{"compound": "Sc3CoPd2Ag3Zn3", "space_group": "Imm2", "method": "r2SCAN meta-GGA", "mean interatomic distance between cobalt and its 8 nearest neighbouring atoms [Å]": 2.727}
{"compound": "TbCo2B2", "space_group": "I4/mmm, No. 139", "method": "DFT (PBEsol)", "remark": "not the ground state; without LO-TO splitting", "highest-frequency Γ mode without LO–TO splitting [cm⁻¹]": 606}
{"compound": "CuBC4N4", "space_group": "P-43m, No. 215", "system": "-2.4% biaxial strain parallel to (001), zero out-of-plane strain", "method": "PET-MAD-S 1.6 (machine-learned potential)", "strain energy [meV per atom]": 7.713, "average in-plane stress (tensile positive) [GPa]": -3.466}
{"compound": "ordered Cd0.5Hg0.5S0.25Se0.75", "space_group": "P3m1, No. 156", "method": "r²SCAN+D3(BJ)", "formation energy from the elements [eV/atom]": -0.50}